When the (100) surface of SrCu2Ga5 (Immm) (ending in SrCu2Ga5 over SrCu2Ga5) is calculated with r2SCAN meta-GGA, the half the trace of the surface stress tensor (tensile positive) is 1.9 N/m.

We ran r2SCAN meta-GGA on the (010) face of RhLa2SrO6 (P21/c, no. 14) (terminated by O over O and LaO) and found that its half the trace of the surface stress tensor (tensile positive) is 0.4 N/m.

When the (010) face of Pt2MoSi3 (Pmc21, no. 26) (terminated by Pt over Si) is calculated with r2SCAN meta-GGA, the half the trace of the surface stress tensor (tensile positive) is 1.0 N/m.

When the (101) face of Al2Au3Sr (Pnma, no. 62) (terminated by Sr over 2 Au) is calculated with r2SCAN meta-GGA, the half the trace of the surface stress tensor (tensile positive) is 0.5 N/m.

We ran r²SCAN+rVV10 on the (010) face of C4H6ClCuN10 (P2/c, no. 13) (terminated by Cl over a half layer of H and 2 C) and found that its half the trace of the surface stress tensor (tensile positive) is 0.0 N/m.

When the (111) face of cubic zirconium(IV) carbide (terminated by a half layer of Zr over C) is calculated with r2SCAN meta-GGA, the half the trace of the surface stress tensor (tensile positive) is -1.0 N/m.

We ran r²SCAN+U on the (102) surface of MnFe(BO3)2 (P-1) (ending in O over O and MnFeB2O2) and found that its half the trace of the surface stress tensor (tensile positive) is 2.9 N/m.

When the (101) face of terbium chromate(V) (TbCrO4) (I41/amd, no. 141) (terminated by O over CrO and O) is calculated with r2SCAN meta-GGA, the half the trace of the surface stress tensor (tensile positive) is 0.5 N/m.

We ran r2SCAN meta-GGA on the (100) face of IrNiO4 (I41md, no. 109) (terminated by O over NiIrO2) and found that its half the trace of the surface stress tensor (tensile positive) is 0.7 N/m.

We ran r2SCAN meta-GGA on the (001) face of Pt2Mo-type Ni2V (terminated by Ni over V) and found that its half the trace of the surface stress tensor (tensile positive) is 2.2 N/m.

When the (100) face of BiKP2S7 (P21/c, no. 14) (terminated by KS2 over S) is calculated with r²SCAN+rVV10, the half the trace of the surface stress tensor (tensile positive) is -0.1 N/m.

When the (111) face of Ir3Co (C2/m, no. 12) (terminated by Ir3Co over Ir3Co) is calculated with r2SCAN meta-GGA, the half the trace of the surface stress tensor (tensile positive) is 3.6 N/m.

When the (001) surface of SmSbTe (P4/nmm) (ending in Te over Sm) is calculated with r²SCAN+rVV10, the half the trace of the surface stress tensor (tensile positive) is 1.9 N/m.

When the (10-10) face of Zn2Cu2Eu3P4 (P-3m1, no. 164) (terminated by a half layer of Eu over CuZnP2) is calculated with r2SCAN meta-GGA, the half the trace of the surface stress tensor (tensile positive) is -0.1 N/m.

We ran r2SCAN meta-GGA on the (100) face of Zn4RhSc (F-43m, no. 216) (terminated by a half layer of Rh over 2 Zn) and found that its half the trace of the surface stress tensor (tensile positive) is 1.7 N/m.

We ran r²SCAN+U on the (01-1) surface of Co2P3O10 (P-1) (ending in O over Co2O3) and found that its half the trace of the surface stress tensor (tensile positive) is 0.4 N/m.

We ran r2SCAN meta-GGA on the (101) surface of Ti4NbC4 (I4/m) (ending in Ti over C and Ti) and found that its half the trace of the surface stress tensor (tensile positive) is 0.8 N/m.

When the (001) face of Bi2La4O (I4/mmm, no. 139) (terminated by La over Bi) is calculated with r²SCAN+rVV10, the half the trace of the surface stress tensor (tensile positive) is 2.3 N/m.

When the (110) face of IrZr2 (I4/mcm, no. 140) (terminated by a half layer of Zr over Zr) is calculated with r2SCAN meta-GGA, the half the trace of the surface stress tensor (tensile positive) is 1.5 N/m.

We ran r2SCAN meta-GGA on the (112) surface of Y2AgAu3Al4 (P-4m2) (ending in AuAl over Y2AgAuAl2) and found that its half the trace of the surface stress tensor (tensile positive) is 1.1 N/m.

When the (001) face of Cu3Bi2O8 (P21/c, no. 14) (terminated by a half layer of Cu2O4 over BiO2) is calculated with r2SCAN meta-GGA, the half the trace of the surface stress tensor (tensile positive) is 0.6 N/m.

We ran r2SCAN meta-GGA on the (001) face of CrYO4F (C2/m, no. 12) (terminated by O over Cr) and found that its half the trace of the surface stress tensor (tensile positive) is 1.0 N/m.

We ran r2SCAN meta-GGA on the (100) face of HgCu2GeSe2S2 (C2, no. 5) (terminated by a half layer of Cu over Se) and found that its half the trace of the surface stress tensor (tensile positive) is 0.0 N/m.

We ran r2SCAN meta-GGA on the (100) face of In4IrBa (Pmma, no. 51) (terminated by a half layer of In over In and BaIrIn) and found that its half the trace of the surface stress tensor (tensile positive) is -0.2 N/m.

When the (010) face of ordered Cd0.5Zn0.5Te (Cm, no. 8) (terminated by CdZnTe2 over CdZnTe2) is calculated with r²SCAN+rVV10, the half the trace of the surface stress tensor (tensile positive) is 0.3 N/m.

We ran r2SCAN meta-GGA on the (100) face of RhLi3H6 (Pnma, no. 62) (terminated by Li over LiH2) and found that its half the trace of the surface stress tensor (tensile positive) is 0.3 N/m.

When the (1-10) face of CuP15 (P-1, no. 2) (terminated by 2 P over P) is calculated with r²SCAN+rVV10, the half the trace of the surface stress tensor (tensile positive) is -0.3 N/m.

When the (010) surface of Y3Pt2Si2 (Cmcm) (ending in 2 Y (out of Y2Pt) over Pt (out of Y2Pt) and 2 Si) is calculated with r2SCAN meta-GGA, the half the trace of the surface stress tensor (tensile positive) is 0.9 N/m.

We ran r2SCAN meta-GGA on the (110) face of In5Y3 (Cmcm, no. 63) (terminated by In over Y) and found that its half the trace of the surface stress tensor (tensile positive) is 1.2 N/m.

When the (001) face of Yb2PbS4 (Pnma, no. 62) (terminated by S over S and Pb) is calculated with r²SCAN+rVV10, the half the trace of the surface stress tensor (tensile positive) is 0.2 N/m.

When the (10-10) surface of Sc10Ge6C (P-31m) (ending in 2 Ge over 2 Sc) is calculated with r2SCAN meta-GGA, the half the trace of the surface stress tensor (tensile positive) is 0.8 N/m.

When the (101) face of ZnLaPO (P4/nmm, no. 129) (terminated by P over ZnO) is calculated with r2SCAN meta-GGA, the half the trace of the surface stress tensor (tensile positive) is 1.1 N/m.